First-principles data

Q: What does r2SCAN meta-GGA give for Sc4RhIr2 [R-3m]?
A: The a-axis plasma energy is 3.6 eV and the plasma energy along the c axis is 4.0 eV.

Q: What does r2SCAN+rVV10 give for stannite Ag$_{2}$CdSnS$_{4}$ (300 K)?
A: The lattice contribution to the thermal conductivity along a within one grain of size 100 nm is 0.59 W/m-K, the b-axis lattice thermal conductivity of a single 100 nm grain is 0.59 W/m-K and the c-axis κ$_{ph}$ within one 100 nm crystallite is 0.36 W/m-K.

Task: estimate the r2SCAN meta-GGA result for BaV$_{2}$SiO$_{8}$ [No. 147] (remark: without LO-TO splitting).
Answer: highest-frequency Γ mode without LO–TO splitting 1006 1/cm

Q: What does r2SCAN+U give for Sr2CrNbO6 [C2/m]?
A: The Nb rms displacement from equilibrium along a, ⟨u_a²⟩^(1/2), at 298 K is 0.052 Å, the rms displacement u$_{rms}$ of Nb along [010] at T = 298 K is 0.053 Å, the root mean square atomic displacement (Nb, ∥ c, 298 K) is 0.052 Å, the O rms displacement from equilibrium along a, ⟨u_a²⟩^(1/2), at 298 K is 0.086 Å, the rms displacement u$_{rms}$ of O along [010] at T = 298 K is 0.092 Å and the root mean square atomic displacement (O, ∥ c, 298 K) is 0.088 Å.

Q: What does r2SCAN+rVV10 give for AgIn$_{4}$SbSe$_{8}$ [No. 160] (remark: without LO-TO splitting)?
A: The highest-frequency Γ mode without LO–TO splitting is 219 1/cm.

Task: estimate the HSE06+SOC result for electrons in Na2La2Ti3O10 [I4/mmm].
Answer: maximum PF/τ at 300 K 4.1 ×10¹⁰ W/(m K² s), maximum PF/τ at 600 K 7.9 ×10¹⁰ W/(m K² s) and maximum PF/τ at 900 K 11 ×10¹⁰ W/(m K² s)

Q: What does r2SCAN meta-GGA give for tetragonal As$_{2}$O$_{5}$?
A: The closest As–O contact distance is 1.68 Å.

Task: estimate the r2SCAN meta-GGA result for BaIrSbO6 [P312].
Answer: ω$_{max}$ 684 1/cm, centroid of the phonon DOS 350 1/cm, Debye temperature from the first moment of the phonon density of states 671 K, width of the widest forbidden frequency range between phonon bands 90 1/cm, ZPVE 65.1 meV atom⁻¹ and gravimetric heat capacity at constant volume (298 K) 0.313 J/g·K

Task: estimate the HSE06+SOC result for BiScO$_{4}$ [No. 65].
Answer: a-axis electrical conductivity per relaxation time σ/τ of the undoped material at 900 K 0.00010 ×10¹⁸ per Ω m s, intrinsic electrical conductivity in the b direction divided by the relaxation time at 900 K 5.9e-05 ×10¹⁸ per Ω m s and intrinsic c-axis conductivity per unit relaxation time (σ$_{c}$/τ) at T = 900 K 7.7e-05 ×10¹⁸ per Ω m s

Q: What does r2SCAN meta-GGA give for orthorhombic Y$_{2}$Mo$_{3}$O$_{12}$ [No. 60]?
A: The highest polar LO phonon frequency is 992 1/cm.

Task: estimate the r2SCAN+U result for Ba$_{2}$LaMoO$_{6}$ [No. 14].
Answer: square root of the per-axis mean-square displacement (MSD) of Ba at 0 K 0.040 Å, square root of the per-axis mean-square displacement (MSD) of La at 0 K 0.032 Å, square root of the per-axis mean-square displacement (MSD) of Mo at 0 K 0.032 Å and square root of the per-axis mean-square displacement (MSD) of O at 0 K 0.067 Å

Q: What does r2SCAN meta-GGA give for SrAlB$_{3}$O$_{7}$ [No. 67]?
A: The average volume per atom is 8.8 A^3/atom.

Task: estimate the HSE06+SOC result for mobile electrons in Zn$_{2}$SeS [No. 156].
Answer: Seebeck coefficient at 300 K and a carrier concentration of 1e+18 cm⁻³ -274 μV K⁻¹, Seebeck coefficient at 300 K and a carrier concentration of 1e+19 cm⁻³ -107 μV K⁻¹ and Seebeck coefficient at 300 K and a carrier concentration of 1e+20 cm⁻³ -28 μV K⁻¹

Task: estimate the r2SCAN meta-GGA result for MgZn$_{2}$TeO$_{6}$ [No. 15] (600 K).
Answer: κ$_{L}$ 5.5 W/m-K, lattice thermal conductivity κ$_{pure}$ of isotopically pure material 5.5 W/m-K, κ$_{ph}$ with boundary scattering for 100 nm grains 3.6 W/m-K, lattice component of thermal diffusivity 1.6 mm²/s, constant-volume volumetric heat capacity ρc_v 3.34 MJ/(m³ K) and anharmonic linewidth/frequency (heat-capacity-weighted, %) 3.2

Q: What does r2SCAN+rVV10 give for defect chalcopyrite HgGa$_{2}$Te$_{4}$ (300 K)?
A: The phonon frequency below which 50% of the heat is carried for a grain size of 100 nm is 29 1/cm and the phonon frequency below which 90% of the heat is carried for a grain size of 100 nm is 68 1/cm.

Task: estimate the r2SCAN+rVV10 result for CuGa2AsTe2 [I-4m2].
Answer: root mean square atomic displacement (Te, ∥ c, 298 K) 0.095 Å and r.m.s. amplitude of thermal vibration of Te transverse to the c-axis at T = 298 K 0.097 Å